{"compound": "KH", "space_group": "Fm-3m", "method": "DFT-PBEsol", "calculated smallest direct gap [eV]": 3.251}
{"compound": "IrBa2O4", "space_group": "I4/mmm", "system": "in the unit cell of Sr2IrO4", "method": "DFT (LDA)", "density of states within about 0.2 eV of the Fermi energy [states/eV per atom]": 0.425}
{"compound": "Sm2Ir3PdSi4", "space_group": "P-4m2", "method": "PBEsol+DMFT", "remark": "4f levels left out", "calculated energy gap [eV]": 0.0}
{"compound": "In2GeTe4", "space_group": "I-4m2", "method": "DFT (r2SCAN)", "density ρ [g/cm³]": 6.294, "average distance from each atom to its closest neighbor [angstrom]": 2.924, "unit-cell parameter a [angstrom]": 6.041, "unit cell dimension c [angstrom]": 11.75, "⟨d⟩ from the In site to its 6 NNs [angstrom]": 2.996}
{"compound": "UPt4B", "space_group": "P6/mmm", "method": "hybrid DFT (HSE06)", "density of states within about 0.4 eV of the Fermi energy [states/eV per atom]": 0.317, "spin polarisation in the vicinity of the Fermi level [%]": 10.61, "largest single-site spin moment (m_max) [Bohr magnetons]": 2.034}
{"compound": "Cu3Pt2Co", "space_group": "Pmmm", "system": "(001)-plane biaxial strain: +1.5%, cell clamped out of plane", "method": "DFT (LDA)", "density of states within about 0.2 eV of the Fermi energy [states/eV per atom]": 0.746, "spin polarisation in the vicinity of the Fermi level [%]": -46.14, "largest single-site spin moment (m_max) [Bohr magnetons]": 1.809, "orbital contribution to the magnetic moment of the most magnetic element [Bohr magnetons]": 0.017, "energy relative to the unstrained structure [meV per atom]": 8.617, "half-trace of the in-plane stress tensor (compression negative) [GPa]": 7.199}
{"compound": "SnS2", "space_group": "R-3m", "method": "B1WC", "calculated energy gap [eV]": 2.2, "experimental value": "SnS2 (P-3m1): band gap 2.28 eV (single crystal, 300 K, indirect, XPS and IPES)"}
{"compound": "SnIBr2", "space_group": "C2/m", "method": "MACE-MPA-0+D3(BJ) (machine-learned potential)", "incompressibility [GPa]": 8}
{"compound": "NiCoHfSi2", "space_group": "Cccm", "method": "DFT (r2SCAN)", "formation energy per atom [eV per atom]": -0.7}
{"compound": "Au2InSn", "space_group": "R3m", "method": "DFT (r2SCAN)", "unit-cell parameter a [angstrom]": 4.090, "unit cell dimension c [angstrom]": 19.14, "density ρ [g/cm³]": 11.27, "average distance from each atom to its closest neighbor [angstrom]": 2.830}
{"compound": "Ti3C", "space_group": "Pnma", "method": "DFT (r2SCAN)", "average volume per atom [A^3/atom]": 13}
{"compound": "In3GaAs2Sb2", "space_group": "Amm2", "system": "-2% biaxial strain in the (010) plane", "method": "DFT (r2SCAN)", "unit-cell parameter a [angstrom]": 4.307, "unit-cell parameter b [angstrom]": 8.958, "unit cell dimension c [angstrom]": 12.23, "density ρ [g/cm³]": 5.685, "average distance from each atom to its closest neighbor [angstrom]": 2.609, "minimum first-shell distance around In [angstrom]": 2.613}
{"compound": "SnGd3C", "space_group": "Pm-3m", "method": "hybrid DFT (HSE06)", "net magnetic moment μ [Bohr magnetons per atom]": 4.3}
{"compound": "NiW3Ti2", "space_group": "C2", "method": "DFT (r2SCAN)", "formation energy per atom [eV per atom]": 0.2}
{"compound": "Li2RaGeSe4", "space_group": "I-42m", "system": "-1.6% uniaxial strain along [100]", "method": "DD-r2SCANH", "calculated smallest direct gap [eV]": 2.940}
{"compound": "CH7N7O4", "space_group": "Pc", "system": "-3% equibiaxial strain in (001)", "method": "r2SCAN+D3(BJ)", "remark": "doubtful", "CBM effective mass [m₀]": 5.74}
{"compound": "RbAlAsH", "space_group": "P63mc", "system": "on the lattice of RbAlPH", "method": "DFT (LDA)", "CBM effective mass [m₀]": 0.45}
{"compound": "InScLa2O6", "space_group": "P21/c", "system": "external pressure of 3 GPa", "method": "DFT (r2SCAN)", "calculated energy gap [eV]": 4.5}
{"compound": "NiAg2Co2", "space_group": "I4mm", "method": "DFT-PBEsol", "average volume per atom [A^3/atom]": 13}
{"compound": "AlLi7", "space_group": "P-1", "method": "DFT-PBEsol", "formation energy per atom [eV per atom]": -0.1}
{"compound": "PtVSe3Te", "space_group": "Cm", "system": "+2% equibiaxial strain in (100)", "method": "HSE06+D3(BJ)", "calculated energy gap [eV]": 0.0}
{"compound": "Pd3Mn", "space_group": "P63/mmc", "method": "TASK", "net magnetic moment μ [Bohr magnetons per atom]": 1.3}
{"compound": "AlCaCl5", "space_group": "C2/c", "method": "hybrid DFT (HSE06)", "remark": "doubtful", "hole effective mass (harmonic mean over directions) [m₀]": 1.960}
{"compound": "Zn2GeAs3", "space_group": "Cm", "system": "in the unit cell of Zn2SnAs3", "method": "DFT (r2SCAN)", "density of states within about 0.2 eV of the Fermi energy [states/eV per atom]": 0.454}
{"compound": "NiPt4Fe5", "space_group": "P4/mmm", "system": "uniaxial [001] strain of -1.5%", "method": "BEEF-vdW", "net magnetic moment μ [Bohr magnetons per atom]": 1.6}
{"compound": "Ca2UAs2O10", "space_group": "C2/m", "method": "DFT (r2SCAN)", "formation energy per atom [eV per atom]": -2.5}
{"compound": "B4P3As", "space_group": "I-42m", "system": "uniaxial [001] strain of -2%", "method": "DFT-PBEsol", "remark": "doubtful", "static k value": 10}
{"compound": "Zn5MgSe2Te4", "space_group": "P3m1", "method": "PET-OMat-S (machine-learned potential)", "shear modulus (VRH average) [GPa]": 19.64, "isotropic Young's modulus in the Voigt–Reuss–Hill (VRH) scheme [GPa]": 51.19, "C11 [GPa]": 70.19, "C12 [GPa]": 32.57, "C13 [GPa]": 24.55, "C33 [GPa]": 87.37}
{"compound": "ZrNaPO5", "space_group": "C2/c", "system": "+1.2% equibiaxial strain in (001)", "method": "DFT (r2SCAN)", "median optical transition energy E_med [eV]": 10.44, "energy relative to the unstrained structure [meV per atom]": 1.659, "half-trace of the in-plane stress tensor (compression negative) [GPa]": 1.962}
{"compound": "ZnN2", "space_group": "C2/m", "method": "HSEsol+SOC", "calculated energy gap [eV]": 0.0}
{"compound": "Al2Cr3MoC2", "space_group": "P3m1", "method": "hybrid DFT (HSE06)", "average volume per atom [A^3/atom]": 11}
{"compound": "Ta3TiC2Pb2", "space_group": "P3m1", "method": "HSEsol", "calculated energy gap [eV]": 0.0}